InI (indium iodide) (Cmcm, No. 63) by r2SCAN+rVV10 → theoretical density 5.58 g/cm3, energy relative to competing phases -50 meV per atom, E_coh 2.57 eV per atom; vs expt.: density 5.32 g/cm³ (orthorhombic, 298 K), cohesive energy 2.35 eV per atom
Ta2Be2Si (tantalum beryllium silicide) (Cmcm, No. 63) by r2SCAN+rVV10 → theoretical density 10.66 g/cm3, energy relative to competing phases 92 meV per atom, E_coh 6.28 eV per atom, total DOS at the Fermi energy 0.18 per eV per atom
GeIr2Se3 (P2_1, No. 4) by r2SCAN+rVV10 → theoretical density 10.81 g/cm3, energy relative to competing phases 10 meV per atom, E_coh 5.01 eV per atom, total DOS at the Fermi energy 0.03 per eV per atom
AsIn3Se3 (P6_3mc, No. 186) by r2SCAN+rVV10 → theoretical density 5.39 g/cm3, energy relative to competing phases 18 meV per atom, E_coh 3.30 eV per atom